With r2SCAN+rVV10, we obtain for Fm-3m CdO (100)/Pm-3m SrTiO3 (100) an interface separation energy of 1.58 J/m^2, a minimum atom–atom distance between film and substrate of 2.12 Å and an interface dipole barrier of -1.38 eV.
Calculations on Fd-3m Ge (100) grown on I4/mmm Na4OI2 (001) with r2SCAN+rVV10 with HSE06 band edges yield a valence band offset E_v(Ge) − E_v(Na4OI2) of 1.77 eV and a conduction band offset E_c(Ge) − E_c(Na4OI2) of -1.29 eV.
Calculations on R-3m PdCoO2 (01-12)/Fm-3m Ca (111) with r2SCAN+rVV10 yield an interface separation energy of 2.68 J/m^2, a minimum atom–atom distance between film and substrate of 2.12 Å and a work function difference (PdCoO2 minus Ca) of 1.87 eV.
Calculations on WSTe on WSeS with HSE06 with r2SCAN's spin-orbit shift yield a calculated band gap of WSeS of 1.904 eV and a calculated band gap of WSTe of 1.649 eV.
With r2SCAN meta-GGA, we obtain for Ti solute in Ru a change in stacking fault energy per unit solute concentration of -21.322 mJ/m² per at.%, a stacking fault energy at zero solute concentration of 702.062 mJ/m² and a volume misfit of the solute atom of 1.793 Å^3.
With r2SCAN+rVV10, we obtain for P4mm PbTiO3(100) on P63mc CdSe(0001)A an interface separation energy of 0.72 J/m^2, a minimum atom–atom distance between film and substrate of 2.36 Å and an interface dipole barrier of -0.36 eV.
With r2SCAN meta-GGA, we obtain for crystalline Ti3HfN4 on amorphous ZrO2 with 7 O/nm² between them (remark: a learned potential made the glass) a metal work function after separation from the dielectric of 6.157 eV.
Calculations on P-3m1 Ta2C (0001)/Pnma GdAlO3 (110) with r2SCAN+rVV10 (remark: this method failed a lab check: work of separation) yield an interface separation energy of 1.96 J/m^2.
With r2SCAN+rVV10 with HSE06 band edges, we obtain for a Pm-3m ThTe (100) contact to P41212 TeO2 (100) (remark: this method failed a lab check: a barrier's change between two metals on one substrate) an n-SBH of 2.62 eV and a p-SBH of 1.51 eV.
With a dielectric-dependent hybrid+SOC, we obtain for the interface of LaAl0.5Y0.5O3 with PbHfO3 (substrate: PbHfO3(001)) (remark: this method failed a lab check: barrier for electrons) a conduction band offset E_c(PbHfO3) − E_c(LaAl0.5Y0.5O3) of -2.156 eV.
Calculations on the interface of AlSb with AlAsSb (Sb fraction 0.75) (substrate: GaSb(001)) with HSE06+SOC yield a conduction band offset E_c(AlAs0.25Sb0.75) − E_c(AlSb) of -0.183 eV, a valence band offset E_v(AlSb) − E_v(AlAs0.25Sb0.75) of 0.107 eV, a calculated band gap of AlSb of 1.456 eV and a calculated band gap of AlAs0.25Sb0.75 of 1.380 eV.
With r2SCAN with HSE06 band edges, we obtain for an IrSi/AlP (001) Schottky junction (remark: this method failed a lab check: a barrier's change between two contacts on one III–V crystal; this method failed a lab check: a barrier's change between two nitrides or other such compounds on Si or Ge) an n-SBH of 0.79 eV and a p-SBH of 1.46 eV.
With r2SCAN+rVV10 with HSE06 band edges, we obtain for P63/mmc MnTe (11-20) grown on P-4m2 HgCdTe2 (100) [zincblende (110)] a valence band offset E_v(MnTe) − E_v(HgCdTe2) of 0.20 eV and a conduction band offset E_c(MnTe) − E_c(HgCdTe2) of 0.84 eV.
Calculations on monolayer BiOI on Re(0001) with r2SCAN+rVV10 yield an unrelaxed work of adhesion of 0.796 J/m^2, an interfacial separation d_int of 2.688 Å, a work function Φ of the contact of 5.010 eV and a sheet-induced vacuum level shift of -0.863 eV.
With r2SCAN+rVV10, we obtain for Fm-3m Co(100) on Pm-3m LaZn(100) an interface separation energy of 3.32 J/m^2, a minimum atom–atom distance between film and substrate of 2.40 Å and a work function difference (Co minus LaZn) of 0.47 eV.
Calculations on crystalline W3VC4 deposited on a-ZrO2, with 2 O/nm² at the interface with r2SCAN meta-GGA (remark: a learned potential made the glass; this method failed its lab check) yield an effective gate work function φ_m,eff of 4.754 eV.